First-principles data

Within PBEsol on HSE06 geometries, S_N-V_B in cubic BN [No. 216] (charge +1, spin 1/2, about Cs symmetry, nucleus: B with 3 N at 1.53 to 1.55 Å and 1 S at 1.88 Å, 3.1 Å from the atom with the most spin, mean of 2 alike) (remark: may be spin-contaminated) is found to have a ¹¹B isotropic HFCC of 6.76 MHz, a ¹¹B anisotropic hyperfine constant b (A∥ = a + 2b) of 3.42 MHz, a CQ(¹¹B) of 1.00 MHz and an atomic spin population (Voronoi partitioning) of 0.036 electrons.